Calculated properties

Hg5SSe2Te2 (R3m) by PBE → volume 32.4 Å³/atom
(101)-oriented PdLi2H4 surface (I4/mmm), 11.0 Å slab by PBE → surface energy 0.19 J/m2
(010)-oriented GaIn3N4 surface (Cm), 6.9 Å slab by SCAN → ionization potential 5.63 eV
rock-salt LaSe, La_i[0], 32-atom cell, La-rich growth conditions by PBE → formation energy 5.00 eV
TaCs2Cl6 (Fm-3m), Bi_Ta, sublattice concentration 1/4 by PBE (remark: doubtful: the average over energy may be far from the value at the Fermi level itself, and can even change the other way) → density of states within about 0.4 eV of the Fermi level 0.327 states/eV per atom
HgCd3Te4 (P3m1), Bi_Hg (site 1 of 2), Bi doping level: 16.7% by PBEsol → lattice constant a 4.616 Å, lattice constant c 30.23 Å, mean distance from the doped site to its 4 nearest neighbours 3.034 Å, change in volume per atom 1.518 %
InS (P6_3/mmc), 2D sheet, 3L by LDA → ionization potential 6.08 eV
S (Pm-3m), (11-20) surface, 12.5 Å film by PBEsol+D3(BJ) → work function 5.19 eV [experiment: S (Fddd): work function 5.4 eV]
Sr2NiWO6 (I4/m) by HSE06 (remark: not the ground state) → magnetic moment 0.20 μB/atom
SrBaO2 (R-3m), Sc_Sr, sublattice concentration 1/7 by PBE → calculated widest gap near the Fermi level 2.331 eV, calculated gap between filled and empty levels 0.000 eV
MgZnAsCl (P3m1) by HSE06 → calculated band gap 0.54 eV
B2 NiMn (Pm-3m) by r²SCAN → density of states within about 0.4 eV of the Fermi level 0.426 states/eV per atom, spin polarisation near the Fermi level -31.85 %, largest spin moment on one atom 3.807 μB